Crystal	Symmetry	Case	Functional	Density of states within about 0.4 eV of the Fermi level [states/eV per atom]
HfZr4NbN6	P3m1	-	PBEsol	0.336
SnGe11	Pmm2	neutral missing Ge atom (VGe) (site 2 of 7), supercell size: 24 atoms	TPSS	0.196
B11 TiAg	P4/nmm	Cd substituting for Ti, 1 in 16	r2SCAN	0.550
ScNbRuRh	F-43m	neutral Nb antisite on the Rh site (NbRh), supercell size: 32 atoms	PBEsol	0.684
AlB2-type vanadium diboride	-	-	GAM	0.345
AuCu2	P63/mmc	neutral missing Cu atom (VCu) (12-fold site), supercell size: 36 atoms	r2SCAN	0.297
In2GeSTe2	I4mm	-	HSE06	0.361
Mg3TiNi4	P4/mmm	-	r²SCAN-L	0.616
La4SnAsS2	P2/m	-	PBEsol	0.404
TaCr2	Fd-3m	Cd-for-Cr substitution (CdCr), substituted fraction x = 1/16	r2SCAN	0.809
Zr3AlC2 MAX phase	-	-	r2SCAN	0.270
YCd15Se16	Im-3m	-	HSE06	0.061